Calculated properties

Ti₂HfPb₃O₉ in P4mm, No. 99 / DFT (PBEsol) / c13 91.57 GPa / c33 95.06 GPa / c44 13.98 GPa / Poisson's ratio (Voigt–Reuss–Hill average) 0.363 / polycrystalline longitudinal elastic wave velocity v_l 4.212 km/s / shear sound speed (polycrystalline) 1.954 km/s
GaK₂H₅ in P4/mmm, No. 123 / HISS / c13 11.62 GPa / c33 62.99 GPa / c44 15.60 GPa / Poisson's ratio (Voigt–Reuss–Hill average) 0.216 / polycrystalline longitudinal elastic wave velocity v_l 4.485 km/s / shear sound speed (polycrystalline) 2.700 km/s